Calculated properties

Crystal  Space group  Case  Functional  Result
V-Pt compound VPt₈  I4/mmm, No. 139  (110) surface, t_film = 11.7 Å  PBEsol  N(E) within ~0.2 eV of E_F 1.075 states/eV per atom
Zr-Ag-In-Sn compound ZrAgInSn  Pmmm, No. 47  -  HSE06  N(E) within ~0.4 eV of E_F 0.323 states/eV per atom; mixing energy relative to ZrAgIn₂ and ZrAgSn₂ in the P4/mmm structure -24.56 meV/atom